Y3Ni7B2 (P63/mmc): theory against experiment

Lattice constant c. Calculations give 14.29 Å with DFT-PBE. Experiment gives 14.343 Å (298 K).

Lattice constant a. Calculations give 5.081 Å with DFT-PBE. Measurements give 5.128 Å (298 K).